Sc8As3Se4 in C2/m / r2SCAN / electronic density of states near the Fermi level (within about 0.4 eV) 0.469 states/eV per atom
Zn2In3 in P6_3/mmc, neutral vacancy on the zinc sublattice, simulation box of 30 atoms / HISS / electronic density of states near the Fermi level (within about 0.4 eV) 0.334 states/eV per atom
Hf7TiC8 in C2/m, neutral titanium antisite on the hafnium site (site 1 of 4), simulation box of 32 atoms / HSE06 / electronic density of states near the Fermi level (within about 0.4 eV) 0.101 states/eV per atom
BaCu in R-3m, lanthanum replacing barium, 1 out of 14 / r2SCAN / electronic density of states near the Fermi level (within about 0.4 eV) 0.792 states/eV per atom
Sc4CuTe in P2_1/m / r2SCAN+SOC / electronic density of states near the Fermi level (within about 0.4 eV) 0.954 states/eV per atom
CrPd14Ga in P4/mmm, neutral vacancy on the palladium sublattice (site 3 of 5), simulation box of 32 atoms / r2SCAN+rVV10 / electronic density of states near the Fermi level (within about 0.4 eV) 1.179 states/eV per atom / electron spin polarization in an energy window around E_F 22.62 % / max. atomic spin moment m_s 3.422 Bohr magnetons
FeCoGaSi in F-43m / HSE06 / electronic density of states near the Fermi level (within about 0.4 eV) 0.405 states/eV per atom
WPt6Ag in P4/mmm, Mg substituting for Ag, 1 in 4 / r2SCAN / electronic density of states near the Fermi level (within about 0.4 eV) 0.595 states/eV per atom
CaLa2In9 in P4/mmm / TM / electronic density of states near the Fermi level (within about 0.4 eV) 0.508 states/eV per atom
Ti2RhNiSb2 in R3m, neutral vacancy on the titanium sublattice (10-fold site), simulation box of 24 atoms / PBEsol / electronic density of states near the Fermi level (within about 0.4 eV) 0.120 states/eV per atom
AuInSb in F-43m, neutral indium antisite on the gold site, simulation box of 48 atoms / OFR2 / electronic density of states near the Fermi level (within about 0.4 eV) 0.519 states/eV per atom
YRu4Sn6 in I-42m / PBEsol / electronic density of states near the Fermi level (within about 0.4 eV) 0.591 states/eV per atom
YPdSn in P31m / HISS / electronic density of states near the Fermi level (within about 0.4 eV) 0.313 states/eV per atom
SrCaIr2Si2 in P4mm, neutral Si vacancy (site 1 of 2), 24-atom cell / PBEsol / electronic density of states near the Fermi level (within about 0.4 eV) 0.519 states/eV per atom
Ni6HfGe4 in P-6m2, neutral vacancy on the germanium sublattice (6-fold site), simulation box of 33 atoms / HSE06 / electronic density of states near the Fermi level (within about 0.4 eV) 0.382 states/eV per atom
Sc3CoIn3Ge2 in P31m / PBEsol / electronic density of states near the Fermi level (within about 0.4 eV) 0.456 states/eV per atom
Mn3FeSi4 in R3, gold replacing iron, 1 out of 4 / PBEsol / electronic density of states near the Fermi level (within about 0.4 eV) 0.821 states/eV per atom / electron spin polarization in an energy window around E_F -15.41 % / total magnetic moment per cell 8.739 Bohr magnetons / max. atomic spin moment m_s 0.836 Bohr magnetons
Sr2In2Bi2As in C2/m, neutral As vacancy, 28-atom cell / vdW-DF-cx / electronic density of states near the Fermi level (within about 0.4 eV) 0.393 states/eV per atom
rock-salt InAs in Fm-3m, neutral In vacancy, 32-atom cell / r2SCAN+SOC / electronic density of states near the Fermi level (within about 0.4 eV) 0.526 states/eV per atom
B2 RhAl in Pm-3m, Co substituting for Rh, 1 in 16 / HSE06 / electronic density of states near the Fermi level (within about 0.4 eV) 0.195 states/eV per atom
Ti2Rh in I4/mmm, copper replacing titanium, 1 out of 18 / HSE06 / electronic density of states near the Fermi level (within about 0.4 eV) 0.449 states/eV per atom
L21 NbRu2Al / SCAN / electronic density of states near the Fermi level (within about 0.4 eV) 0.061 states/eV per atom
iridium oxide (IrO2) in Pa-3 / EV93 / electronic density of states near the Fermi level (within about 0.4 eV) 0.628 states/eV per atom
TaPt2Se5Te in Cm / LDA / electronic density of states near the Fermi level (within about 0.4 eV) 0.328 states/eV per atom